First-principles data

NbWMoSi6 in Fmm2, No. 42 by rSCAN (remark: doubtful: the average over energy may be far from the value at the Fermi level itself, and can even change the other way) -> density of states within about 0.4 eV of the Fermi energy 0.246 states/eV per atom
Zr2Ti2GaAl3 in P2/m, No. 10 by PBE -> density of states within about 0.4 eV of the Fermi energy 0.799 states/eV per atom, ΔH_mix relative to Ti4GaAl3 (Pmmm) and Zr4GaAl3 (Pmmm) 34.51 meV per atom
CoNiSi4 in R-3m, No. 166 by PBE -> density of states within about 0.4 eV of the Fermi energy 0.216 states/eV per atom
RuCu2Al6 in Cmmm, No. 65 by PBE -> density of states within about 0.4 eV of the Fermi energy 0.448 states/eV per atom